First-principles data

DFT (PBEsol) run on BaVS3 in C2221 finished: magnetic moment = 0.09 Bohr magnetons per atom